Simulation summary

| compound | space group | method | remark | mixing energy relative to CaCO3 and CdCO3 in the Pnma structure [meV/atom] |
|---|---|---|---|---|
| CaCd3C4O12 | P-1, No. 2 | DFT (r2SCAN) | doubtful: the cell and its end members may not have kept one structure | -0.800 |